Calculations on Bi3CdZr5(10-10) surface in P63/mcm, no. 193 with r²SCAN yield a work function Φ of 4.05 eV.
Calculations on CdPd3(112) surface in I4/mmm, no. 139 with r²SCAN yield a work function Φ of 4.82 eV.
With r²SCAN, we obtain for Sc5Se3(011) surface in Pnma, no. 62 a work function Φ of 3.32 eV.
With r²SCAN+rVV10, we obtain for pyrochlore Ru2Hg2O7(211) surface a work function Φ of 6.04 eV.
Calculations on Fe4Cr(115) surface in Fmmm, no. 69 with r²SCAN yield a work function Φ of 4.76 eV.
Calculations on AlTb3(111) surface in Pm-3m, no. 221 with r²SCAN yield a work function Φ of 3.46 eV.
Calculations on Co3Ta2Si(21-30) surface in P63/mmc, no. 194 with r²SCAN yield a work function Φ of 4.30 eV.
With r²SCAN, we obtain for PdPt2Si(112) surface in Cmcm, no. 63 a work function Φ of 5.24 eV.
With r²SCAN, we obtain for α-tungsten monoboride(110) surface a work function Φ of 4.72 eV.
With GGA-PBEsol, we obtain for Ti9ScN9(103) surface in P-1, no. 2 a work function Φ of 2.91 eV.
Calculations on V2Nb4Si5(001) surface in Ibam, no. 72 with r²SCAN yield a work function Φ of 3.85 eV.
With r²SCAN, we obtain for the (4-1-32) surface of Sr12CaAu7 in R-3 a work function Φ of 2.65 eV.
Calculations on Re2Mo3C(310) surface in P4132, no. 213 with r²SCAN yield a work function Φ of 4.65 eV.
With r²SCAN, we obtain for the (0001) surface of Hf2Mn3Ge in P63/mmc a work function Φ of 3.77 eV.
With r²SCAN, we obtain for Nb2ZrC2(103) surface in Immm, no. 71 a work function Φ of 3.81 eV.
With r²SCAN+rVV10, we obtain for the (20-21) face of tungsten tetraboride (WB4) in P63/mmc, no. 194 a work function Φ of 5.32 eV.
With r²SCAN, we obtain for the (10-10) surface of Au2Cd3 in R-3m a work function Φ of 4.16 eV.
Calculations on the (011) surface of RuIn2 in Fddd with r²SCAN yield a work function Φ of 4.38 eV.
With r²SCAN, we obtain for the (111) surface of NdB6 in Pm-3m a work function Φ of 4.05 eV. When NdB6 (Pm-3m) is measured, the work function is 3.31 eV (thermionic).
With r²SCAN, we obtain for the (101) surface of Sr2PdSn6 in Cmce a work function Φ of 3.38 eV.
With r²SCAN, we obtain for Ir3Th(111) surface in Pm-3m, no. 221 a work function Φ of 3.80 eV.
With r²SCAN, we obtain for Cu4La3Ge4(107) surface in Immm, no. 71 a work function Φ of 3.62 eV.
With r²SCAN, we obtain for the (112) surface of SrIr2Al9 in I41/amd a work function Φ of 4.02 eV.
With r²SCAN, we obtain for B20-type rhodium germanide(210) surface a work function Φ of 4.73 eV.